First-principles data

We ran WC on ordered K0.5Rb1.5Pd3Te4 [C2] (remark: doubtful: it includes the strain energy of another functional's geometry) and found that its Rb2Pd3Te4–K2Pd3Te4 mixing energy (Fddd endmembers as reference) is 0.693 meV per atom.